Simulation summary

We ran EAM (force field) on Co₅Pd (P4/mmm) (+1.5% biaxial strain parallel to (110)) and found that its energy relative to the unstrained cell is 2.570 meV/atom and its mean in-plane stress, positive in tension is 2.191 GPa. When SrAu₂Ga₂ (P4/nmm) (under 3 GPa pressure) is calculated with r²SCAN+SOC, the volume is 20.5 Å³/atom. We ran HSE on In₂ZnSnSe₄ (I-42m) and found that its volume is 27.2 Å³/atom. When Ir₂CdGa (Fm-3m) is calculated with RPA@r²SCAN (remark: doubtful: it includes the strain energy of another functional's geometry), the formation energy is -0.10 eV/atom.